Relaxed structures from a DFT study of the aqueous equilibrium [TeO(C2O4)(OH)3]⁻ + C2H2O4 ⇌ [TeO(C2HO4)2(OH)3]⁻; ligand, in any protonation state: oxalate

They can include metastable forms and fragments. Learned potentials proposed many of the starting structures.

A dissolved species (4 C, 1 H, 10 O and 1 Te atoms, charge -1, singlet), relaxed in B3LYP-D4 in a continuum of water:
16
pbc="F F F"
Te 0.103 -0.613 0.732
O 0.825 1.07 -0.251
C 0.376 2.23 0.181
O 0.708 3.296 -0.282
C -0.634 2.12 1.355
O -0.889 0.877 1.728
O -1.133 3.091 1.869
O 1.023 -1.601 -0.81
C 0.306 -1.756 -1.912
O 0.703 -2.347 -2.887
C -1.11 -1.109 -1.858
O -1.386 -0.501 -0.725
O -1.872 -1.178 -2.794
O 1.805 -0.447 1.662
O -0.676 -1.983 1.647
H 1.853 -1.148 2.343

A dissolved species (4 C, 5 H, 12 O and 1 Te atoms, charge -1, singlet), relaxed in B3LYP-D4 in a continuum of water:
22
pbc="F F F"
Te 0.715 -1.2 1.103
O 0.321 -0.798 -0.996
C 1.18 -0.929 -1.949
O 2.333 -1.335 -1.867
C 0.645 -0.516 -3.349
O 1.35 -0.569 -4.329
O -0.615 -0.12 -3.326
O -1.143 -0.051 1.343
C -1.34 1.207 1.222
O -0.515 2.088 0.975
C -2.825 1.632 1.414
O -3.711 0.853 1.673
O -3.026 2.93 1.266
O 1.644 0.527 1.035
O 2.431 -2.063 0.76
O 0.927 -1.294 3.045
O -0.4 -2.656 1.007
H 1.491 -0.563 3.359
H -2.178 3.377 1.063
H 0.972 1.26 0.971
H -0.907 0.126 -4.227
H 2.653 -1.906 -0.192

A dissolved species (4 C, 3 H, 11 O and 1 Te atoms, charge -1, singlet), relaxed in B3LYP-D4 in a continuum of water:
19
pbc="F F F"
Te -0.032 -0.555 -0.221
O -1.031 0.392 2.682
C -0.465 1.284 2.076
O 0.065 1.169 0.863
C -0.281 2.721 2.645
O -1.16 3.535 2.299
O 0.705 2.866 3.393
O 0.81 0.486 -1.751
C 1.011 -0.211 -2.862
O 1.5 0.255 -3.86
C 0.563 -1.7 -2.775
O 0.049 -2.045 -1.604
O 0.684 -2.459 -3.704
O -1.727 0.049 -0.983
O 1.816 -0.949 0.276
O -0.813 -1.817 1.026
H -2.469 -0.327 -0.469
H 1.831 -1.404 1.141
H -1.058 -1.289 1.829

A dissolved species (4 C, 3 H, 11 O and 1 Te atoms, charge -1, singlet), relaxed in B3LYP-D4 in a continuum of water:
19
pbc="F F F"
Te 0.049 -0.469 0.022
O -2.101 0.03 -0.524
C -1.916 1.279 -0.497
O -0.769 1.701 -0.212
C -3.096 2.27 -0.817
O -3.183 2.563 -2.017
O -3.751 2.601 0.181
O 1.661 -1.725 0.448
C 2.817 -1.174 0.729
O 3.823 -1.791 0.999
C 2.786 0.375 0.684
O 1.611 0.871 0.379
O 3.768 1.047 0.912
O -0.33 -0.26 1.937
O -0.829 -2.218 -0.171
O 0.609 -0.329 -1.853
H -1.019 -0.905 2.195
H -0.185 -2.933 -0.007
H 0.055 -0.931 -2.391

A dissolved species with 12 outer waters (4 C, 25 H, 22 O and 1 Te atoms, charge -1, singlet), relaxed in B3LYP-D4 in a continuum of water:
52
pbc="F F F"
Te 0.711 0.768 0.256
O 1.9 2.168 -0.713
C 1.612 3.431 -0.474
O 2.248 4.361 -0.912
C 0.381 3.634 0.445
O -0.184 2.502 0.843
O -0.014 4.724 0.777
O 1.713 -0.61 -0.883
C 1.267 -0.788 -2.111
O 1.798 -1.52 -2.915
C 0.017 0.058 -2.463
O -0.385 0.855 -1.501
O -0.52 -0.015 -3.547
O 2.112 0.729 1.549
O -0.563 -0.274 1.088
H 2.159 -0.207 2.066
O 0.399 -2.833 1.204
H -0.047 -1.953 1.233
H -0.144 -3.417 1.756
O -2.508 2.122 -3.522
H -3.039 1.85 -2.735
H -1.906 1.368 -3.672
O -1.054 0.425 3.706
H -1.967 0.162 3.893
H -0.909 0.198 2.757
O -0.772 -2.691 -1.435
H -0.295 -2.88 -0.602
H -1.543 -2.154 -1.15
O 0.915 -0.932 5.015
H 0.547 -1.72 5.442
H 0.14 -0.468 4.607
O -1.363 -4.913 -2.924
H -1.795 -5.547 -2.333
H -1.172 -4.128 -2.353
O -3.923 1.36 -1.273
H -3.507 0.53 -0.935
H -3.763 2.017 -0.578
O 2.679 3.281 2.618
H 1.87 3.564 3.069
H 2.472 2.382 2.292
O -2.735 -0.963 -0.378
H -3.338 -1.441 0.211
H -1.99 -0.656 0.199
O 2.291 -1.451 2.753
H 1.816 -1.325 3.619
H 1.725 -2.075 2.24
O -0.635 3.799 -2.314
H -1.322 3.256 -2.768
H -0.834 4.713 -2.565
O 3.96 -3.07 -1.824
H 4.254 -3.673 -2.523
H 3.236 -2.554 -2.233

A dissolved species with 12 outer waters (4 C, 29 H, 24 O and 1 Te atoms, charge -1, singlet), relaxed in B3LYP-D4 in a continuum of water:
58
pbc="F F F"
Te 1.49 -1.362 1.001
O 1.833 -0.583 -0.973
C 2.621 -1.072 -1.869
O 3.387 -2.022 -1.75
C 2.506 -0.305 -3.213
O 2.05 0.825 -3.262
O 2.935 -1.002 -4.224
O 0.265 0.382 1.06
C 0.494 1.57 1.479
O 1.502 2.005 2.029
C -0.7 2.523 1.233
O -1.678 2.206 0.588
O -0.561 3.712 1.776
O 3.003 -0.206 1.481
O 2.734 -2.836 0.758
O 1.198 -1.871 2.847
O -0.051 -2.143 0.31
H 1.138 -1.068 3.473
H 0.302 3.771 2.236
H 2.656 0.677 1.768
H 2.737 -0.526 -5.13
H 3.134 -2.742 -0.145
O 0.901 0.124 4.493
H -0.011 0.418 4.224
H 1.485 0.845 4.209
O -4.124 3.31 1.494
H -4.108 4.279 1.463
H -3.29 3.031 1.064
O 0.286 -3.189 -2.206
H 0.184 -2.854 -1.28
H -0.279 -3.975 -2.251
O -0.299 0.321 -5.803
H -0.49 -0.182 -4.967
H -0.928 -0.021 -6.455
O 2.286 0.037 -6.442
H 2.656 0.922 -6.586
H 1.31 0.176 -6.274
O -1.514 0.708 3.527
H -1.807 -0.072 3
H -2.32 1.231 3.744
O -3.712 2.309 4.034
H -3.922 2.69 3.146
H -4.508 1.821 4.293
O -2.178 -1.621 2.13
H -1.922 -2.286 2.804
H -1.491 -1.748 1.438
O -1.763 -0.291 -1.02
H -1.145 -0.906 -0.566
H -1.669 0.544 -0.526
O 1.134 2.529 -1.171
H 1.084 3.363 -1.661
H 1.447 1.877 -1.831
O -0.859 -3.499 3.767
H -0.865 -3.373 4.728
H -0.075 -2.994 3.452
O -0.873 -1.034 -3.536
H -1.211 -0.594 -2.723
H -0.409 -1.828 -3.185
